The reaction O-Hf(NEt2)3* + NH3 → O-Hf(NH2)(NEt2)2* + HNEt2 (co-reactant's ligand exchange; following O-H* + Hf(NEt2)4 → O-Hf(NEt2)3* + HNEt2; the grafted Hf is bonded to one O and one OH of the surface) on hydroxylated (101) surface of α-cristobalite SiO2, 4.9 OH nm⁻², all single silanols (in-plane supercell area 1.63 nm²) was studied in rev-vdW-DF2//r2SCAN+rVV10 (remark: not checked against measurements), where its E_ads of the unreacted molecule (negative = bound) equals -0.64 eV, its energy of the separated products relative to the separated reactants equals 0.29 eV, its reaction energy at the most stable site found, from separated reactants to separated products equals -0.06 eV, its reaction energy from separated reactants to adsorbed products, before desorption equals -0.04 eV and its energy required to desorb the gaseous product equals 0.33 eV. Within r2SCAN+rVV10, the reaction Si2H6(g) → Si2H5* + H* (dissociative adsorption) at two neighbouring rebonded atoms at a step's foot (bare Si and bare Si) on clean Si(001)-(2×1) with rebonded SB steps (in-plane supercell area 4.73 nm²) (remark: not checked against measurements; other bonds change too; the steps were kept buckled, though a level form with spins is lower in some methods) is found to have an E_ads of the unreacted molecule (negative = bound) of -0.71 eV.